First-principles data

When a lattice vacancy neighboring a substitutional S dopant in Si (charge +1, spin 1/2, about Cs symmetry, nucleus: Si with 4 Si at 2.34 to 2.38 Å, 5.91 Å from the atom with the most spin, mean of 2 alike) is calculated with DD-PBE0 on HSE06 geometries, the integrated spin magnetization in the atom's Voronoi volume is 0.025 electrons.